Compound & Symmetry & Case & observed & Theory & Remark & Result \\
\hline
TaGaBaRaO$_6$ & No. 216 & (1 1 1) facet & - & r²SCAN & may be polar & surface energy per unit area 1.92 J m-2 \\
PdTe2 & P-3m1 & - & density = 8.33 g/cm³ (Cd(OH)2 (C6) type, single crystal, pycnometry) & r²SCAN+D4 & - & mass density 8.15 g/cm^3; signed distance to the hull of all other phases (positive above) -52 meV atom⁻¹; density of states at the Fermi level 0.47 per eV per atom \\
Hf$_2$CsN$_3$ & No. 160 & - & - & r²SCAN & - & shear elastic modulus 47 GPa; modulus of elasticity in tension 128 GPa \\
Zr$_2$Ba$_2$O$_5$ & No. 123 & - & - & r²SCAN & - & formation energy from the elements -3.23 eV per atom \\
W2ReFeB3 & Cmcm & - & - & r²SCAN & - & formation energy from the elements -0.31 eV per atom \\
BeZr$_3$Si$_3$ & No. 63 & - & - & r²SCAN & - & total magnetic moment per atom 0.00 μ_B/atom \\
Al23SnB8N32 & P1 & - & - & r²SCAN & - & signed distance to the hull of all other phases (positive above) 255 meV atom⁻¹ \\
In$_8$Zn$_5$HgPbSe$_{20}$ & No. 82 & - & - & r²SCAN+rVV10 & - & bulk modulus 38 GPa \\
NbZr$_3$Hf$_2$Sc$_2$N$_8$ & No. 65 & - & - & LDA & - & formation energy from the elements -2.12 eV per atom \\
KSi$_{18}$C$_{18}$H$_{12}$Br & No. 149 & - & - & r²SCAN & - & volume 12.0 Å³ per atom \\
In$_5$Tl$_4$KSe$_{10}$ & No. 140 & (1 0 2) facet & - & r²SCAN+rVV10 & - & surface energy per unit area 0.45 J m-2 \\
LaFrF$_4$ & No. 62 & - & - & r²SCAN & - & volume 18.7 Å³ per atom \\
Hf$_2$CuBTe$_2$ & No. 156 & (01-13) facet & - & r²SCAN & - & surface energy per unit area 0.65 J m-2 \\
Ti$_3$Lu$_2$O$_7$S$_2$ & No. 36 & - & - & r²SCAN & - & electron self-trapping energy 0.02 eV; electron polaron level below the CBM 0.52 eV \\
Ba$_3$Si$_2$O$_5$Br$_4$ & No. 90 & - & - & r²SCAN & - & calculated E$_{gap}$ 4.85 eV \\
Lu$_2$Pr$_2$BaO$_7$ & No. 36 & - & - & r²SCAN+rVV10 & - & electron density-of-states effective mass 2.52 mₑ; hole density-of-states effective mass 2.82 mₑ; smallest splitting between the lowest and next conduction bands near the conduction band minimum 0.17 eV; smallest principal value of the conduction-band effective mass tensor 0.90 mₑ; electron effective mass in the heaviest direction 10.33 mₑ; energy separation between the CBM and the opposite-spin conduction band edge 0.00 eV \\
Sr2AgP & R-3m & - & - & HSE06 & - & calculated E$_{gap}$ 1.07 eV \\
GaScO$_3$ & No. 194 & - & - & r²SCAN & - & bulk modulus 204 GPa \\
AlIn$_7$Zn$_8$S$_{16}$Cl$_8$ & No. 3 & - & - & HSE06 & - & calculated E$_{gap}$ 2.90 eV \\
Ti$_{10}$O$_{19}$ & No. 2 & - & - & r²SCAN & - & volume 10.5 Å³ per atom \\
Ag$_2$CsTe$_2$ & No. 62 & - & - & r²SCAN & - & volume 32.3 Å³ per atom \\
SiC & No. 166 & - & SiC (cubic, F-43m): smallest direct gap = 6.0 eV (300 K) & HSE06 & - & calculated minimum direct energy gap 3.39 eV \\
CsNb3O6 & P63/mcm & - & - & r²SCAN & - & formation energy from the elements -2.60 eV per atom \\
Na13Nb4O17 & P-1 & - & - & r²SCAN & - & bulk modulus 77 GPa \\